Calculated properties

At the HSE12s level, Sr<sub>6</sub>TeS<sub>4</sub>Se in C2/m (remark: doubtful: it includes the strain energy of another functional's geometry) shows a formation energy referenced to the C2/m phases of Sr<sub>6</sub>S<sub>5</sub>Se and Sr<sub>6</sub>Te<sub>5</sub>Se of 28.47 meV per atom.
According to r²SCAN+SOC, the (110) surface of MoRu2Al in P4/mmm (4.2 Å film) has an electron work function of 4.8 eV.